DFT results

Compound	Space group	Case	Method	Result
Pd2NiAu	R-3m	(11-20) surface plane, slab thickness = 8.3 Å	HSE12s	net moment 0.48 μB/atom
TaV5CrGa	Pmm2	-	DFT-PBEsol	energy of formation -0.09 eV/atom